Calculated properties

According to r2SCAN+rVV10, tetragonal Ta3WMo2 (110) (space group P4/mmm, tetragonal) (4.5 Å slab) has a work function of 4.70 eV. At the PBEsol+DMFT level, the neutral point defect V_{O} (next to 4 Mg and 2 Ni) in tetragonal Mg6CrNiO8 (space group P4/mmm, tetragonal) (32-atom supercell) shows a largest lasting moment of a d shell in the paramagnet of 2.943 μB and a largest instantaneous moment of a d shell of 3.041 μB. At the r2SCAN level, a (0001) film of Sc3Rh2 (about 11 Å thick) shows a calculated band gap of 0.00 eV. According to PBEsol, the neutral point defect Ir_{Al} in tetragonal Zr2Ir2NiCuAl2 (space group P-4m2, tetragonal) (32-atom supercell) has a density of states within about 0.4 eV of the Fermi level of 0.585 states/eV per atom. According to optB88-vdW, hexagonal TaW2MoP4 (space group P-6m2, hexagonal) has a calculated band gap of 0.00 eV. At the HSE12s level, the (10-10) surface of Ti6In2N (space group P-3m1) (20.4 Å film) shows a density of states within about 0.2 eV of the Fermi level of 0.846 states/eV per atom. At the PBEsol level, W substituting for Bi in LiBiO3 (space group R3c) (1 in 8) shows a calculated widest gap near the Fermi level of 0.882 eV and a calculated gap between filled and empty levels of 0.000 eV. Measurements on undoped LiBiO3 (Pccn) find an optical gap of 1.7 eV (diffuse reflectance). At the WC level, rhombohedral SrGeF (space group R-3m, rhombohedral) (remark: doubtful: it includes the strain energy of another functional's geometry) shows a formation energy of -2.34 eV per atom. At the rev-vdW-DF2 level, monoclinic MnNiS4 (space group C2/m, monoclinic) shows a mean distance from S to its 3 nearest neighbours of 2.291 Å. At the r2SCAN level, rhombohedral CoNi2Al2 (space group R-3m, rhombohedral) shows a lattice constant a of 2.639 Å, a lattice constant c of 29.41 Å, a density of 6.464 g/cm³, a mean distance to the nearest neighbour of 2.466 Å and a shortest distance between two atoms of 2.456 Å. According to LDA, orthorhombic Ni2CuAl4 (space group Amm2, orthorhombic) (remark: doubtful: it includes the strain energy of another functional's geometry) has a formation energy of -0.44 eV per atom. At the HSE06 level, orthorhombic WNiSi (001) (space group Pnma, orthorhombic) (3.5 Å slab) (remark: doubtful: it includes the strain energy of another functional's geometry) shows a surface energy of 2.60 J/m². According to r2SCAN, the point defect P_{O} (site 2 of 2) in rhombohedral MgIn2GeO6 (space group R3, rhombohedral) (sublattice concentration 1/24) has a net spin moment of the cell of 1 μB and a largest spin moment on one atom of 0.389 μB. According to PBEsol, the point defect Ge_{Sn} in orthorhombic CaGa2Sn (space group Pnma, orthorhombic) (sublattice concentration 1/8) has a density of states within about 0.4 eV of the Fermi level of 0.275 states/eV per atom. At the G0W0+BSE level, a sheet of AgHS (space group Aem2) (2 layers) shows a binding energy of the lowest direct exciton of 0.635 eV and an energy of the lowest bright exciton of 2.952 eV. According to rVV10, a two-dimensional crystal of trigonal AsP (space group P3m1, trigonal) (4 layers thick) (remark: doubtful) has a work function of 5.22 eV.